DFT results

Th3ZrO8 [Pm-3m] by DFT (r2SCAN) → ρ_calc 9.23 g/cm3, energy above the lowest-energy combination of other phases 87 meV per atom, cohesive energy 7.85 eV per atom
alpha-TiNBr by r2SCAN+rVV10 → E_form -1.64 eV per atom
L21 Ni₂MgSb by DFT (r2SCAN) → ρ_calc 7.67 g/cm3, energy above the lowest-energy combination of other phases 127 meV per atom, cohesive energy 3.59 eV per atom, DOS at EF 0.39 per eV per atom
Ba3Pt2 [P-3m1] by r2SCAN+rVV10 → bulk modulus B 20 GPa, modulus of rigidity 8 GPa, Young's modulus E 20 GPa